First-principles data

Within DD-PBE0 on HSE06 geometries, the (Si_Al + N_O) complex in α-Al2O3 (space group R-3c, rhombohedral) (charge -1, spin 1/2, about C1 symmetry, nucleus: Al with 6 O at 1.84 to 1.97 Å, 3.34 Å from the atom with the most spin) (remark: this charge is never the stable one; the isotropic part lacks core polarization) is found to have an a_iso(²⁷Al) of 19.8 MHz and a ²⁷Al anisotropic hyperfine constant b (A∥ = a + 2b) of 1.27 MHz.